Calculations on nickel incorporated on the hafnium sublattice (Ni_{Hf}) in zircon-type HfSiO₄ (charge -1, spin 3/2, about Cs symmetry, nucleus: O with 1 Si at 1.63 Å, 1 Ni at 2.10 Å and 1 Hf at 2.21 Å, 2.1 Å from the atom with the most spin, mean of 2 alike) with DD-PBE0 on HSE06 geometries (remark: the sign means little, as η is near 1) yield a quadrupolar coupling constant χ of oxygen-17 of -4.16 MHz. Calculations on iron incorporated on the hafnium sublattice (Fe_{Hf}) in ordered Hf₀.₅Zr₀.₅O₂ (Pc) (polar orthorhombic phase, Hf and Zr in alternate (001) planes, charge +1, spin 5/2, about C1 symmetry, nucleus: Fe with 6 O at 1.86 to 2.16 Å, part of the defect and with the most spin) with r2SCAN on HSE06 geometries (remark: a lower, rearranged state exists) yield a net spin within the atom's Voronoi cell of 3.485 electrons. With HSE06 ΔSCF, we obtain for a Si atom (bonded to 1 F at 1.61 Å, 2 O at 1.63 Å and 1 Si at 2.32 Å; bonded to the added F; 1.3 Å into the amorphous SiO2 from the interface) at a Si dangling bond (backed by two O and one Si) with added F (charge 0; 1.6 Å into the amorphous SiO2 from the interface) in a stack of SiO2 on Si(111) (remark: atoms' shifts narrowly missed their lab check; one small model of the interface; the frozen core made Si's shifts 12% too large in test molecules) a Si 2p binding energy shift with respect to the same atom without the defect of 1.01 eV. Calculations on CH₃OH* → CH₃O* + H* on Ir(211) at an hfac precoverage of 1.6 nm⁻² (1.82 nm² cell, hfac: hexafluoroacetylacetonate) with rev-vdW-DF2 yield a transition-state O–H bond length for the bond being broken of 1.39 Å, a magnitude of the TS imaginary frequency with the slab atoms held fixed of 1199 cm⁻¹, a Bader charge on the adsorbate in the transition state (net) of -0.08 e and a zero-point vibrational energy correction to the forward reaction barrier of -0.22 eV. Calculations on a Zn adatom on Pd(100) with transition-state theory on RPBE with PBEsol's prefactor (remark: the same calculation in r2SCAN+rVV10 missed its lab check on barriers; the slab's magnetism may be an artefact; the prefactor is assumed, and may be tenfold off) yield an exchange rate per path with a surface atom at 25 °C of 0.60 s⁻¹, an exchange rate per path with a surface atom at 100 °C of 230 s⁻¹, an exchange rate per path with a surface atom at 250 °C of 200000 s⁻¹ and an exchange rate per path with a surface atom at 400 °C of 8.8e+06 s⁻¹. Calculations on an ordered monolayer of the carboxylic acid C19H38O2 (R-COOH → RCOO* + ½ H2, R = octadecyl) on bare TiN(100) with optB88-vdW on rev-vdW-DF2 geometries (remark: this kind of calculation missed its lab check) yield a packing density with the lowest energy per molecule among 3.2, 3.74 and 4.48 of 4.48 molecules/nm². With DFT-PBEsol, we obtain for LiF (Fm3̄m) ([110] tensile deformation with full transverse and shear relaxation) a tensile Cauchy stress σ at a strain of 1% of 1.27 GPa, a tensile Cauchy stress σ at a strain of 2.5% of 3.01 GPa, a tensile Cauchy stress σ at a strain of 5% of 5.51 GPa, a tensile Cauchy stress σ at a strain of 7.5% of 7.53 GPa, a tensile Cauchy stress σ at a strain of 10% of 9.18 GPa and a tensile Cauchy stress σ at a strain of 12.5% of 10.4 GPa. Calculations on the etch step CH3F(g) → CH (on 2 Al and 2 Ru) + F (on 1 Al) + 2 H (each on 1 Al and 2 Ru) (CH3F breaking its C-F bond) on bare (110) facet of RuAl (1.00 nm² slab cell) with RPBE//r2SCAN+rVV10 (remark: not checked against measurements; its electronic state is in doubt; r2SCAN+rVV10's magnetism here may be an artefact) yield an adsorption energy of the unreacted molecule (negative = exothermic) of 0.13 eV and a reaction energy relative to the separated reactants of -1.64 eV. With DFT-r2SCAN, we obtain for an O atom (bonded to 3 Ga; 3.83 Å from the defect) at an O vacancy holding two H (charge +2; as one H on metal and a hydroxyl; the missing O was bonded to 3 Ga; nearest metals Ga at 1.9 Å, Ga at 2.2 Å, Ga at 2.3 Å, In at 3.5 Å and Ga at 3.7 Å) in indium gallium oxide (amorphous, 1 In per 5 Ga) (remark: not checked against measurements; a learned potential made the glass; without the cell's charged background, about 0.2 eV higher per unit of positive charge; with the core hole its sign may differ) a ΔEB(O 1s, initial state) with respect to the pristine-film O average of 0.38 eV and an initial-state O 1s core-level shift (CLS) from the same atom's binding energy in the pristine structure of 0.06 eV. With harmonic transition-state theory on optB88-vdW//rev-vdW-DF2, we obtain for decomposition of adsorbed RuCl₂(CO)₃ to adsorbed RuCl₂(CO)₂ and adsorbed CO on Ru(0001) with 11.8 preadsorbed Si atoms per nm² (slab cell with a surface area of 1.02 nm²) (remark: the same calculation in rev-vdW-DF2 missed its lab check on clean surfaces' barriers; the surface itself rearranges; an adsorbed state may be short-lived; it may split as it lands; the layer has a lower arrangement that the search missed; the barrier may be too high, as the path starts above the reactants' lowest state; the layer rearranges into a lower form than its reference; may be too fast, as any rise to the separated fragments isn't counted) a log10(kf/s⁻¹) at 200 °C of 1.8, a log10(kf/s⁻¹) at 300 °C of 3.8 and a log10(kf/s⁻¹) at 400 °C of 5.2. Calculations on the carbon–sodium complex (C_{Si}–Naᵢ) in quartz (SiO₂) (P3₂21) (charge 0, spin 1/2, about C1 symmetry, nucleus: Si with 4 O at 1.60 to 1.65 Å, 2.65 Å from the atom with the most spin) with DD-PBE0 on HSE06 geometries yield a net spin within the atom's Voronoi cell of 0.003 electrons. With r2SCAN+rVV10, we obtain for PH₃ on hydroxylated SrO-terminated tetragonal SrTiO₃(001) with 3.3 μ2-OH (Sr–OH–Sr) and 3.3 lattice OH per nm² (molecularly adsorbed at 0.83 per nm²) (remark: the real surface's reconstruction is left out; the surface is metastable, as it has a lower form) a shortest bond length between an P atom of the adsorbate and an Sr atom of the surface of 3.33 Å and a largest change in phosphorus-hydrogen bond length on adsorption of 0.004 Å. With ωB97M-V//r2SCAN+rVV10, we obtain for the reaction La* + Cl* + Hacnac(g) → La(acnac)* + HCl(g) (acnac = 4-iminopent-2-en-2-olate) at a top La atom (originally bonded to 8 Cl) on LaCl3(10-10) (1.96 nm² cell) (remark: not checked against measurements) a reaction energy of the ligand's uptake of -0.11 eV. With DFT-r2SCAN, we obtain for polar o-ZrO₂ with 6.25% of the cations replaced by Sn (in-plane lattice fixed to the polar phase's (111) plane at -2% biaxial strain, most stable orientation of this phase, one Zr₃₀Sn₂O₆₄ special quasirandom structure) (remark: not checked against measurements) a short lattice constant of the pseudocubic cell of 5.038 Å, a second-longest pseudocubic lattice parameter of 5.055 Å and a largest of the three pseudocubic cell lengths of 5.246 Å. With PBEsol on rescaled r2SCAN geometries, we obtain for the helium interstitial (Heᵢ) in Ta₂N (P3̄1m) (alternative low-energy configuration, He coordinated to 4 Ta and 1 N, 1.72 Å from the closest Ta site of the defect-free lattice) (remark: not checked against measurements) an energy above the r2SCAN ground-state configuration (He coordinated by 3 Ta and 3 N, ZPE not included) of -0.04 eV. Calculations on Ti₂AlC (P6₃/mmc) (Mn+1AXn (MAX) phase, pulled along [0001], remaining stress components fully relaxed) with DFT-r2SCAN yield a smallest titanium–aluminum separation at maximum stress between atoms that were neighbours at zero strain of 3.43 Å, a largest separation of initially neighbouring titanium and aluminum atoms at the highest stress reached of 3.43 Å, a smallest titanium–carbon separation at maximum stress between atoms that were neighbours at zero strain of 2.12 Å, a largest separation of initially neighbouring titanium and carbon atoms at the highest stress reached of 2.12 Å, a d_min(Al–Al) at peak stress (neighbor pairs of the unstrained lattice) of 2.98 Å and a longest Al–Al bond length at peak stress (bonds as defined in the unstrained crystal) of 2.98 Å. With LAK on r2SCAN geometries, we obtain for an O atom (bonded to 3 In and 1 Ga; to 3 In without the defect; 3.81 Å from the defect) at an O vacancy (charge +2; the missing O was bonded to 3 In and 1 Ga; nearest metals In at 2.4 Å, Ga at 2.5 Å, In at 2.5 Å, In at 2.6 Å and Ga at 3.3 Å) in indium gallium oxide (amorphous, 2 In per 1 Ga) (remark: such values missed their lab check; a learned potential made the glass; includes a lasting rearrangement of the glass) a ¹⁷O quadrupole coupling constant (C_Q) of 3.52 MHz. With rev-vdW-DF2 with spin-orbit coupling, we obtain for a bilayer of PtSSe (Se-Pt-S from the bottom) on PtSSe (S-Pt-Se from the bottom) in AbC AcB stacking (registry given bottom first, anions in caps) (remark: not checked against measurements) an E_VBM − E_vac (top-side vacuum, k at 0.25 of Γ→K) of -6.071 eV, a layer 1 contribution to the VBM (layers counted from the bottom) of 56 %, a layer 2 contribution to the VBM (layers counted from the bottom) of 44 %, an EC − E_vac (vacuum above, CBM at k = Γ + 0.50(M − Γ)) of -5.190 eV, a wavefunction weight on layer 1 from the bottom at the conduction band edge Ec of 45 % and a wavefunction weight on layer 2 from the bottom at the conduction band edge Ec of 55 %. Calculations on the gold–nitrogen complex (Au_{Si}–N_{Si}) in Si (M_tot = 2 μ_B at q = 0, M_tot = 1 μ_B at q = -1) with DD-r2SCAN (remark: the spin is unsure; such values missed their lab check) yield a photoluminescence linewidth at 0 K for recombination of a conduction-band electron with the defect in charge state 0 of 0.10 eV and a 0 K emission peak width (FWHM) for capture of a VBM hole by the -1 charge state of 0.12 eV. Calculations on the Ga vacancy near the interface between Al₂O₃ and Ga-terminated GaAs(001) (IF 1, upper cation-terminated (001) GaAs face against Al₂O₃, depth 6.1 Å in GaAs, NN: 4 As) with HISS (remark: one site in one model; not converged with the cell's size; a broken-symmetry spin state; the same calculation in HSE06 missed its lab check) yield a spacing of the (q/q−1) and (q+1/q) charge transition levels, U_eff = ε(q/q−1) − ε(q+1/q), at q = -2 of 0.47 eV. With PBE0-D3(BJ) on r2SCAN+rVV10 geometries, we obtain for the reaction Zr-O + HBr → Zr-Br + H-O of one molecule with one Zr-O bond in amorphous Zr2Al2O7 (at one 2.17 Å bond picked for a low transition state and for a low product, with the attacked Zr bonded to 7 O, and the leaving O to 1 Al and 2 Zr at angles of 99° and 138° to the bond) (remark: a learned potential made the glass) a calculated band gap Eg at Γ of the pristine host (no molecule present) of 5.81 eV. With optB86b-vdW on r2SCAN geometries, we obtain for indium diffusing by the vacancy mechanism in NiSi₂ (Fm3̄m) (replacing silicon, with a silicon-site vacancy as its partner) (remark: not checked against measurements) a solute–vacancy binding energy (positive = attractive) of 0.15 eV. Calculations on the iridium interstitial (Irᵢ) in WN (Pm3̄m) with PBEsol on r2SCAN geometries (remark: not checked against measurements; it pushes an atom of W off its site) yield a dissolution energy of Ir, referenced to bulk Ir of 2.57 eV. Calculations on the band of the symmetric W-F stretch of F bonded to Mo and W (mixed with the Mo-F stretch of F bonded to Mo and W; one mode per cell) at the reacting site after the step WF4* → WF3* + F* (earlier: WF6 dissociates at its bond to F, then the fragment gives F to the face) on bare Mo(110) (1.1 nm² cell) with DFT-PBEsol (remark: the product may have lower forms) yield a d_avg of the bonds involved in the stretching mode of 1.990 Å.